First-principles data

Br1 Cl5 Rb2 Te1 (Cm); rev-vdW-DF2 (remark: doubtful: it includes the strain energy of another functional's geometry); formation energy referenced to the I4/m phases of Rb2TeBr6 and Rb2TeCl6: 3.684 meV per atom
Br5 Cl1 Rb2 Te1 (I4); r2SCAN+D3(BJ)-ATM (remark: doubtful: it includes the strain energy of another functional's geometry); formation energy referenced to the I4/m phases of Rb2TeBr6 and Rb2TeCl6: 3.857 meV per atom